DFT results

| Formula | Case | Functional | Remark | Mean distance from S to 3 Ga neighbours (for the defect's S) [Å] |
|---|---|---|---|---|
| GaN | vacancy on the N sublattice complexed with substitutional S on the N site (VN–SN), charge 0, Cs symmetry | RPBE at r2SCAN's lattice | the structure may be metastable in r2SCAN | 2.277 |